Within DFT-r2SCAN, ZrTaC2 (space group R-3m, no. 166) is found to have an energy released upon reaction with solid Ni of 0.00 eV per Ni atom and a first-step nickel uptake by weight of starting material of 0.0 %.